Crystal, System, Theory, Remark, Bader charge of O (ground state) [e], "Bader charge of O (with the core hole, counting its charge) [e]", Adsorbate's gain of Bader electrons with the core hole (which overstates the charge transfer)
α-cristobalite SiO2(101) with 4.9 single silanols per nm², "O atom (in C4H8O; bonded to C, and to Si of the surface) of reacted butanal (turned into C4H9O2 (with OH from the slab, on Si)), coverage 0.61 per nm²", r2SCAN on r2SCAN+rVV10 geometries, other products may be lower, -1.42, -0.80, 0.26